First-principles data

4H-SiC (space group P63mc), Be on Si's site next to Ti on Si's site, in its lowest form at each charge; HSE06 hybrid DFT (remark: not checked against measurements); ΔV_rel (q = -2, EF = EV) 4.3 Å^3; relaxation volume ΔV_rel of the -2 charge state, Fermi energy at the conduction band edge 3.6 Å^3; slope of defect formation energy vs. (001) biaxial tensile strain, charge state -2, Fermi level at VBM -118 meV/%; strain derivative of the defect formation energy for uniaxial stress along [100] (tensile strain positive), charge state -2, EF at the VBM, minimum over defect orientations -57 meV/%; max. dE_f/dε over orientations (uniaxial stress ∥ [100], tensile ε > 0, q = -2, EF = E_VBM) -42 meV/%
β-Ga₂O₃ (space group C2/m), beryllium-titanium pair (Be_Ga–Ti_Ga), in its lowest form at each charge; r2SCAN meta-GGA (remark: not checked against measurements); ΔV_rel (q = -1, EF = EV) -3.5 Å^3; relaxation volume ΔV_rel of the -1 charge state, Fermi energy at the conduction band edge -10.8 Å^3